Computed values

Compound & System & Theory & Remark & Bader charge of the attacked Ti [e] & Bader charge of the leaving O [e] \\
\hline
amorphous SrTiO3 & reaction Ti-O + H2O → Ti-OH + H-O of one molecule with one Ti-O bond, at one 1.8 Å bond picked for a low transition state, with the attacked Ti bonded to 5 O, and the leaving O to 1 Ti and 3 Sr at angles of 94°, 105° and 156° to the bond, before the molecule comes & r²SCAN+rVV10 & a learned potential made the glass & 2.25 & -1.27 \\